Simulation summary

TS for H penetration into the Al/Ru-terminated RuAl(110) surface, the most weakly bound atom of an adsorbed layer of 10.5 H atoms/nm² (8 per cell), with the others left on the surface, between its most stable site up to 2.15 Å deep and that 2.15 to 4.3 Å deep by rev-vdW-DF2 => ν$_{⊥}$(H) (lower of two modes perpendicular to the path, fixed host) 1329 cm-1, H vibrational frequency (higher of two transverse modes, frozen lattice) 1539 cm-1
H interstitial in amorphous In-La-O (In:La = 5:1), mean over sites, Fermi level at the conduction band minimum, against ½H2 by HISS (remark: a learned potential made the glass; not checked against measurements) => defect formation energy, q = +1 -0.55 eV, formation energy in charge state -1 (hydride configurations only for charge -1) 0.88 eV